Calculated properties

Calculations on LaPd4In6 [P-6m2] with r2SCAN yield a minimum Pd–In interatomic distance of 2.72 Å and a minimum La–In interatomic distance of 3.43 Å. With r2SCAN, we obtain for ordered Ta0.4375Nb0.5625 [No. 221] a L* of 73, a redness (a*) of 4, a b* of -4 and a C* of 6. Calculations on NiPtF6 [No. 148] with r2SCAN+U yield a pressure derivative of the band gap of 31.7 meV/GPa, a calculated derivative of the band gap with respect to ln V of -1.48 eV, a calculated volume deformation potential of the minimum direct band gap of -1.52 eV, a logarithmic volume derivative of the magnetic moment of -0.02 and a bulk modulus −V(∂P/∂V) of 46.7 GPa. Calculations on YMg2Rh4Sn [No. 166] with r2SCAN yield a mean atomic volume of 16.4 A^3/atom. Calculations on Sr2PdPt4Sn3 [No. 115] with r2SCAN yield a minimum Pt–Sn interatomic distance of 2.61 Å, a minimum Pd–Pt interatomic distance of 2.73 Å and a minimum Sr–Pt interatomic distance of 3.31 Å. With r2SCAN + SOC, we obtain for Fe4Pt5Cu [No. 123] a magnetocrystalline anisotropy K of 7.94 MJ/m³, a MAE of 1.7 meV per magnetic atom, an anisotropy field Ba of 16 T, a hardness parameter κ of 2.60, a theoretical (BH)_max of 293 kJ/m³ and a spin magnetisation of 1.21 T. Calculations on YIrAl [Pbcm] with r2SCAN yield an avg. Bader vol. (Y) of 15.6 Å^3, an avg. Bader vol. (Ir) of 34.0 Å^3 and an avg. Bader vol. (Al) of 9.1 Å^3. Calculations on BaBi4Cu3O12 [No. 204] with r2SCAN+U yield an absolute value of the spin moment μS at the Cu site (SOC included) of 0.61 μ_B. Calculations on KCu2TeCl8 [No. 2] with r2SCAN+rVV10 yield a conduction-band effective mass of 6.70 m0. With r2SCAN, we obtain for Cr2MnRh6 [No. 12] an avg. Bader vol. (Cr) of 10.0 Å^3, an avg. Bader vol. (Mn) of 10.6 Å^3 and an avg. Bader vol. (Rh) of 15.3 Å^3. Calculations on AuIn4S3 [No. 59] with r2SCAN+rVV10 yield an average Bader charge of Au of -0.84 e, an average Bader charge of In of 0.97 e and an average Bader charge of S of -1.01 e. Calculations on Nb14FePt [No. 123] with r2SCAN yield a bulk modulus B0 of 182 GPa.